{"formula": "MgCuO2", "sg": "P4mm", "xc": "rev-vdW-DF2", "formation energy from the elements [eV/atom]": -1.5}
{"formula": "CuInO2", "sg": "P4mm", "xc": "LDA", "remark": "doubtful: it includes the strain energy of another functional's geometry", "formation energy from the elements [eV/atom]": -1.0}
{"formula": "NbSiC2", "sg": "P3m1", "xc": "PBE", "remark": "doubtful: it includes the strain energy of another functional's geometry", "formation energy from the elements [eV/atom]": 0.0}
{"formula": "Sb3AlPAs3", "sg": "Pm", "xc": "SCAN", "remark": "doubtful: it includes the strain energy of another functional's geometry", "formation energy from the elements [eV/atom]": 0.0}
{"formula": "MnSnNP", "sg": "P3m1", "xc": "MACE-MPA-0 (machine-learned potential)", "formation energy from the elements [eV/atom]": 0.0}
{"formula": "ordered Zn0.75Hg0.25Se0.25S0.25Te0.5", "sg": "P3m1", "xc": "r2SCAN+D3(BJ)", "remark": "doubtful: it includes the strain energy of another functional's geometry", "formation energy from the elements [eV/atom]": -0.5}
{"formula": "PdPtSe4O10", "sg": "P-1", "xc": "rVV10", "formation energy from the elements [eV/atom]": -0.7}
{"formula": "CsPbIBr2", "sg": "P4/mmm", "xc": "r2SCAN", "formation energy from the elements [eV/atom]": -1.5}
{"formula": "Ta2Nb2VN5", "sg": "Imm2", "xc": "PBE", "remark": "doubtful: it includes the strain energy of another functional's geometry", "formation energy from the elements [eV/atom]": -1.0}
{"formula": "Sr4CrMo2O12", "sg": "P1", "xc": "PBE+U", "formation energy from the elements [eV/atom]": -2.7}
{"formula": "NbCr2As12", "sg": "C2/c", "xc": "PBE", "formation energy from the elements [eV/atom]": -0.1}
{"formula": "CuZnO2", "sg": "P3m1", "xc": "PBE", "formation energy from the elements [eV/atom]": -0.9}
{"formula": "Sb2O3", "case": "free-standing 2D crystal", "xc": "PBE", "formation energy from the elements [eV/atom]": -1.0}
{"formula": "Cu2Al3", "sg": "R-3m", "xc": "PBEsol", "formation energy from the elements [eV/atom]": -0.1}
{"formula": "CoRuNi2Si4", "sg": "Pm", "xc": "MACE-MPA-0 (machine-learned potential)", "formation energy from the elements [eV/atom]": -0.5}
{"formula": "ordered In1.5Al0.5PBi", "sg": "R3m", "xc": "SevenNet-l3i5 (machine-learned potential)", "formation energy from the elements [eV/atom]": 0.0}